DFT results

LDA on rescaled PBEsol geometries gives a kink in the [011]-directed step bounding the (100) terrace of Al (space group Fm$\bar{3}$m) (calculated on vicinal (11 $\bar{2}$ 1) with 10.4 Å wide terraces and a kink–kink distance of 8.5 Å, no reconstruction) (remark: the same calculation in r2SCAN+rVV10 missed its lab check; not converged with the slab's thickness or the k-mesh) a formation energy per kink of 122 meV, an average thermal kink spacing estimated at 25 °C for non-interacting kinks of 17 nm, an average thermal kink spacing estimated at 200 °C for non-interacting kinks of 3.1 nm and an average thermal kink spacing estimated at 400 °C for non-interacting kinks of 1.4 nm.